DFT results

TiFeAs (Pnma) | DFT (r2SCAN) | bulk elastic modulus: 147 GPa
Al3B (P-3) | DFT (r2SCAN) | total magnetic moment per atom: 0.00 μ_B/atom
Y2FeRuC2 (P42/mcm) | DFT (PBEsol) | largest atom-resolved magnetic moment: 0.96 μ_B | saturation magnetization: 0.00 T | magnitude of the spin polarisation P at the Fermi energy: 0.00 % | energy change from FM to the most stable non-FM ordering: -6 meV per magnetic atom
V6SiC3 (P21/m), (10-1) face | DFT (r2SCAN) | surface energy: 2.27 J/m²
Na2HgZnBr4 (I-42m) | DFT (r2SCAN) | ΔH_f: -1.20 eV/atom
MnCo (P4/nmm) | DFT (r2SCAN) | ΔH_f: -0.13 eV/atom
Nb28V2Si5 (C2/m), spin-paired calculation | DFT (r2SCAN) | average volume per atom: 17.2 Å3/atom
Cu4CrSe5 (P4/mmm) | r²SCAN+rVV10 | average volume per atom: 17.9 Å3/atom
AuPS4 (P-1) | a fit to the RPA's screening (on r²SCAN's bands) | range-separation parameter μ: 1.20 Å⁻¹
NbAs3O3 (P21), spin-paired calculation | r²SCAN+rVV10 | mass density: 5.06 g cm⁻³ | energy of cohesion: 5.03 eV/atom | density of states at the Fermi energy: 0.017 per eV per atom
Cu4VO4 (P21/m) | r²SCAN+U | average volume per atom: 11.1 Å3/atom
γ-AgI | hybrid DFT (HSE06) | calculated E_g^dir: 2.50 eV [expt.: band gap = 2.85 eV (γ)]
MgVMo3N6 (P-6c2), (0001) face | DFT (r2SCAN) | electron work function: 2.87 eV
VBrF2 (P4/mmm) | r²SCAN+U | largest atom-resolved magnetic moment: 1.52 μ_B | saturation magnetization: 0.00 T | energy change from FM to the most stable non-FM ordering: -11.5 meV per magnetic atom
Ga2HfTe5 (Cmcm), no spin | r²SCAN+rVV10 | mass density: 5.82 g cm⁻³ | energy of cohesion: 3.71 eV/atom | density of states at the Fermi energy: 0.104 per eV per atom
TiRuOsO6 (P42nm) | r²SCAN+U (remark: without spin-orbit coupling) | calculated E_gap: 0.00 eV
AsSe2 (P21) | r²SCAN+rVV10 | shear modulus G: 13 GPa | tensile modulus: 33 GPa
MgAlGeN3 (Cc) | DFT (r2SCAN) | calculated E_g^dir: 3.77 eV
MgTcO3 (R3c) | DFT (r2SCAN) | largest atom-resolved magnetic moment: 1.59 μ_B | saturation magnetization: 0.00 T | energy change from FM to the most stable non-FM ordering: -131 meV per magnetic atom
Ba3Zn3N4 (C2) | PET-MAD, harmonic, on a structure that the potential relaxed and DFT didn't | lowest zone-center optical phonon frequency (MLIP, imaginary shown as negative): 72 1/cm | highest Γ-point phonon frequency without LO-TO splitting (machine-learning potential): 680 1/cm | lowest cell-doubling zone-boundary phonon frequency (MLIP, imaginary modes shown as negative): 35 1/cm | most negative phonon frequency (MLIP, 0 if no imaginary modes): 0 1/cm | maximum phonon frequency (machine-learning potential): 707 1/cm | first moment of the normalised phonon DOS from a machine-learned potential: 245 1/cm
Tl2Sb2SeS3 (P-1) | DFT (r2SCAN) | ΔH_f: -0.39 eV/atom
K2NiP (Cmcm) | a learned potential, on a structure that the potential relaxed and DFT didn't | volume after relaxation with a machine-learning interatomic potential instead of DFT: 25.06 Å3/atom | ΔE_f with both energy and relaxation from an ML potential instead of DFT: -0.301 eV/atom | MLP-predicted formation energy with respect to competing phases for a structure relaxed by the MLP only, without DFT: 61 meV/atom
V2MoO7 (Cc) | r²SCAN+U+rVV10 | ΔH_f: -2.20 eV/atom
V2Mn3C3 (C2/m), (10-1) face | DFT (r2SCAN) | electron work function: 4.20 eV